{"compound": "a-InGaO (In:Ga = 1:1)", "system": "O atom (bonded to 3 In and 1 Ga; 2.87 Å from the defect) at interstitial H (charge -1; as a hydroxyl; nearest metals Ga at 2.4 Å, Ga at 2.5 Å, Ga at 2.5 Å, Ga at 2.8 Å and In at 2.9 Å)", "method": "r2SCAN meta-GGA", "remark": "such values missed their lab check; a learned potential made the glass; it may ionize in a larger cell; metals trap two of the electrons, and in HSE06 such forms are almost never as stable as charge +1; includes a lasting rearrangement of the glass", "NQCC C_Q for ¹⁷O [MHz]": -2.80, "η (EFG)": 0.39}
{"compound": "amorphous InGaZnO4 of low density (5.24 g/cm³)", "system": "O atom (bonded to 2 In and 1 Zn; 2.56 Å from the defect) at an O vacancy (charge 0; the missing O was bonded to 1 In, 1 Ga and 1 Zn; nearest metals Ga at 1.4 Å, Zn at 1.8 Å, In at 2.2 Å, Zn at 3.0 Å and In at 3.5 Å)", "method": "r2SCAN meta-GGA", "remark": "such values missed their lab check; a learned potential made the glass", "NQCC C_Q for ¹⁷O [MHz]": -5.41, "η (EFG)": 0.82}
{"compound": "a-InZnO (In:Zn = 1:1)", "system": "O atom (bonded to 2 In and 1 Zn; 1.80 Å from the defect) at an O vacancy holding one H (charge +1; as H on metal; the missing O was bonded to 3 In and 1 Zn; nearest metals In at 2.0 Å, In at 2.3 Å, In at 2.5 Å, Zn at 2.6 Å and Zn at 2.6 Å)", "method": "r2SCAN meta-GGA", "remark": "such values missed their lab check; a learned potential made the glass", "NQCC C_Q for ¹⁷O [MHz]": 4.14, "η (EFG)": 0.52}
{"compound": "a-InGaZnO (In:Ga:Zn = 5:1:3)", "system": "O atom (bonded to 3 In; 2.92 Å from the defect) at interstitial H (charge -1; as H on metal; nearest metals In at 1.8 Å, In at 2.3 Å, In at 2.4 Å, Zn at 2.7 Å and In at 3.4 Å)", "method": "LAK on r²SCAN geometries", "remark": "such values missed their lab check; a learned potential made the glass; usually not the lowest form at this charge; includes a lasting rearrangement of the glass", "NQCC C_Q for ¹⁷O [MHz]": 4.65}